Computed values

- Cu4MgLu in No. 216: DFT-r2SCAN bulk modulus 109 GPa
- Al2CuNdLa2O9 in No. 13: DFT-HSE06 (remark: 4f levels left out) calculated least direct gap 2.22 eV
- LiY2CuSe4 in Pmn21: DFT-r2SCAN binding energy of a hydrogen-like donor 127.9 meV, orbital radius of a hydrogen-like donor 4.0 Å, static permittivity that screens a point charge 14.1
- Ga2InOs in No. 113: r2SCAN+rVV10 net moment 0.0 μB/atom
- Na3B4C32 in P2/m: DFT-r2SCAN net moment 0.0 μB/atom
- HfCuRbS3 in No. 63: DFT-r2SCAN bulk modulus 45 GPa
- tetragonal LaVO4 in I41/amd, interstitial H: the study of a defect (r2SCAN, against HSE06's band edges) defect's formation energy in mid-gap, under the growth that favours it 0.12 eV
- LiNb2CO2 in P-3m1: DFT-r2SCAN volume 10 Å³/atom